[HSE06 on r2SCAN geometries] InGaZnO₄ (amorphous, quench rate = 270 K/ps), Zn atom (bonded to 5 O at 1.97 to 2.26 Å), defect-free, melt-quenched sample 8 (remark: such values missed their lab check; a learned potential made the glass): ⁶⁷Zn quadrupole coupling constant (C_Q) = 20.2 MHz